## LiAcMo6Se6S2 (P1)
r2SCAN meta-GGA results
r2SCAN high-frequency relative permittivity: 12.10

## K2AgSb (Cmcm)
r2SCAN meta-GGA results
r2SCAN high-frequency relative permittivity: 6.48

## RhSbSe (P213)
r2SCAN meta-GGA results
r2SCAN high-frequency relative permittivity: 19.69

## ZnSiN2 (Pmc21)
r2SCAN meta-GGA results
r2SCAN high-frequency relative permittivity: 4.82